DFT-r2SCAN run on Sc2Pt3In (space group P-3m1) finished: ρ = 12.38 g cm⁻³, formation energy ΔEcp relative to the most competing phases = -6 meV per atom, atomisation energy per atom = 5.71 eV atom⁻¹, electronic density of states at the Fermi level N(EF) = 0.47 per eV per atom